Computed values

With r²SCAN shifted to the HSE06 gap with spin–orbit coupling, we obtain for Cs6PbBr8 (R-3) a direct optical absorption onset E_onset at 1 μm⁻¹ of 4.09 eV, a theoretical E_onset − Eg of 0.02 eV, a direct optical absorption onset E_onset at 10 μm⁻¹ of 4.09 eV, a direct contribution to the absorption coefficient at 589 nm of 0.00 per μm and a η_max of an ideal 0.5 μm thick solar cell (direct transitions only) of 0.0 %.

With r²SCAN shifted to the HSE06 gap, we obtain for LiSH (Pmc21) a direct optical absorption onset E_onset at 1 μm⁻¹ of 4.89 eV, a theoretical E_onset − Eg of 0.20 eV, a direct optical absorption onset E_onset at 10 μm⁻¹ of 6.54 eV, a direct contribution to the absorption coefficient at 589 nm of 0.00 per μm and a η_max of an ideal 0.5 μm thick solar cell (direct transitions only) of 0.0 %.

Calculations on FrMgBr3 (P63/mmc) with r²SCAN+rVV10 shifted to the HSE06 gap yield a direct optical absorption onset E_onset at 1 μm⁻¹ of 5.53 eV, a theoretical E_onset − Eg of 0.23 eV, a direct optical absorption onset E_onset at 10 μm⁻¹ of 6.46 eV, a direct contribution to the absorption coefficient at 589 nm of 0.00 per μm and a η_max of an ideal 0.5 μm thick solar cell (direct transitions only) of 0.0 %.

With r²SCAN+rVV10 shifted to the HSE06 gap, we obtain for C4H8Br2CdN8 (P21/c) a direct optical absorption onset E_onset at 1 μm⁻¹ of 5.19 eV, a theoretical E_onset − Eg of 0.45 eV, a direct optical absorption onset E_onset at 10 μm⁻¹ of 5.41 eV, a direct contribution to the absorption coefficient at 589 nm of 0.00 per μm and a η_max of an ideal 0.5 μm thick solar cell (direct transitions only) of 0.0 %.

With r²SCAN+U+rVV10 shifted to the HSE06 gap, we obtain for NiBrCl (Pmn21) a direct optical absorption onset E_onset at 1 μm⁻¹ of 3.91 eV, a theoretical E_onset − Eg of 0.31 eV, a direct optical absorption onset E_onset at 10 μm⁻¹ of 4.11 eV, a direct contribution to the absorption coefficient at 589 nm of 0.00 per μm and a η_max of an ideal 0.5 μm thick solar cell (direct transitions only) of 0.2 %.

Calculations on Li2MgSnBr6 (R3) with r²SCAN+rVV10 shifted to the HSE06 gap yield a direct optical absorption onset E_onset at 1 μm⁻¹ of 4.00 eV, a theoretical E_onset − Eg of 0.05 eV, a direct optical absorption onset E_onset at 10 μm⁻¹ of 4.18 eV, a direct contribution to the absorption coefficient at 589 nm of 0.00 per μm and a η_max of an ideal 0.5 μm thick solar cell (direct transitions only) of 0.0 %.

With r²SCAN shifted to the HSE06 gap, we obtain for K2ZnCl2F2 (I4/mmm) a direct optical absorption onset E_onset at 1 μm⁻¹ of 6.20 eV, a theoretical E_onset − Eg of 0.16 eV, a direct optical absorption onset E_onset at 10 μm⁻¹ of 7.06 eV, a direct contribution to the absorption coefficient at 589 nm of 0.00 per μm and a η_max of an ideal 0.5 μm thick solar cell (direct transitions only) of 0.0 %.

With r²SCAN+U shifted to the HSE06 gap, we obtain for KZn2UCl8 (R-3) a direct optical absorption onset E_onset at 1 μm⁻¹ of 3.25 eV, a theoretical E_onset − Eg of 0.02 eV, a direct optical absorption onset E_onset at 10 μm⁻¹ of 6.17 eV, a direct contribution to the absorption coefficient at 589 nm of 0.00 per μm and a η_max of an ideal 0.5 μm thick solar cell (direct transitions only) of 2.5 %.